Computed values

clean Si-Co-Si trilayer-terminated CoSi2(111), Al atom (bonded to 3 C, and to Si and Co of the surface) of intact adsorbed AlMe3, at a coverage of 0.91/nm² / r2SCAN+rVV10 (remark: at best metastable, as a reacted form is lower) / length of the shortest aluminum–carbon bond 1.95 Å / d_max(Al–C) 2.21 Å / interatomic distance of the Al-Si bond (adsorbate to substrate) 2.54 Å / interatomic distance of the Al-Co bond (adsorbate to substrate) 2.67 Å / vertical distance above the highest heavy atom of the adsorbate-free surface 2.2 Å
bare amorphous Al2O3, Al atom (bonded to 2 C and Cl, and to O of the surface) of intact adsorbed AlMe2Cl, coverage 0.90 per nm² / r2SCAN+rVV10 (remark: one small patch, and a learned potential made the glass; at best metastable, as a reacted form is lower) / length of the shortest aluminum–carbon bond 1.94 Å / d_max(Al–C) 1.95 Å / length of the Al–Cl bond 2.41 Å / interatomic distance of the Al-O bond (adsorbate to substrate) 1.81 Å / vertical distance above the highest heavy atom of the adsorbate-free surface 1.7 Å
clean W(110) surface, Al atom (in C2H6Al; bonded to 2 C, and to 4 W of the surface) of reacted AlMe2Cl (split into C2H6Al (on W) and Cl (on W)), at a coverage of 0.88/nm² / r2SCAN+rVV10 (remark: other products may be lower) / length of the shortest aluminum–carbon bond 1.96 Å / d_max(Al–C) 2.06 Å / length of the shortest bond from aluminum to surface tungsten 2.66 Å / maximum Al–W bond distance to the substrate 3.20 Å / vertical distance above the highest heavy atom of the adsorbate-free surface 2.2 Å
Mo(110) slab with a p(2×1) array of O adatoms in threefold-coordinated hollows (½ monolayer), Al atom (bonded to 3 C, and to O of the surface) of intact adsorbed AlEt3, at a coverage of 0.89/nm² / r2SCAN+rVV10 (remark: at best metastable, as a reacted form is lower) / length of the shortest aluminum–carbon bond 1.97 Å / d_max(Al–C) 2.06 Å / interatomic distance of the Al-O bond (adsorbate to substrate) 1.86 Å / vertical distance above the highest heavy atom of the adsorbate-free surface 1.5 Å
OH-terminated amorphous InGaZnO4 (6.9 OH nm⁻²), Al atom (bonded to 3 C, and to O of the surface) of intact adsorbed AlEt3, at a coverage of 0.86/nm² / r2SCAN+rVV10 (remark: one small patch, and a learned potential made the glass; the surface is metastable, as it has a lower form; at best metastable, as a reacted form is lower) / length of the shortest aluminum–carbon bond 1.99 Å / d_max(Al–C) 2.01 Å / interatomic distance of the Al-O bond (adsorbate to substrate) 1.90 Å / vertical distance above the highest heavy atom of the adsorbate-free surface 1.5 Å
gaseous trimethylaluminium dimer (Al2Me6), Al atom (bonded to 4 C; one of 2 alike), one molecule in free space / r2SCAN+rVV10 / length of the shortest aluminum–carbon bond 1.95 Å / d_max(Al–C) 2.13 Å
clean Ru(0001) surface, Al atom (in C2H6Al; bonded to 2 C, and to 3 Ru of the surface) of the adsorbed product of the step AlMe3 → AlMe2* + Me*, at a coverage of 0.99/nm² / r2SCAN+rVV10 (remark: the product may have lower forms) / length of the shortest aluminum–carbon bond 1.95 Å / d_max(Al–C) 2.21 Å / length of the shortest bond from aluminum to surface ruthenium 2.48 Å / maximum Al–Ru bond distance to the substrate 2.61 Å / vertical distance above the highest heavy atom of the adsorbate-free surface 2.0 Å
bare Si(100) in the p(2×2) buckled-dimer reconstruction, Al atom (in C2H6Al; bonded to 2 C, and to 2 Si of the surface) of reacted AlMe3 (split into C2H6Al (on Si) and CH3 (on Si)), at a coverage of 0.85/nm² / r2SCAN+rVV10 (remark: other products may be lower) / length of the shortest aluminum–carbon bond 1.96 Å / d_max(Al–C) 1.97 Å / length of the shortest bond from aluminum to surface silicon 2.58 Å / maximum Al–Si bond distance to the substrate 2.69 Å / vertical distance above the highest heavy atom of the adsorbate-free surface 1.7 Å
bare AlN(10-10), Al atom (bonded to 3 C, and to N of the surface) of intact adsorbed AlMe3, coverage 1.08 per nm² / r2SCAN+rVV10 (remark: at best metastable, as a reacted form is lower) / length of the shortest aluminum–carbon bond 1.96 Å / d_max(Al–C) 2.30 Å / interatomic distance of the Al-N bond (adsorbate to substrate) 1.89 Å / vertical distance above the highest heavy atom of the adsorbate-free surface 1.9 Å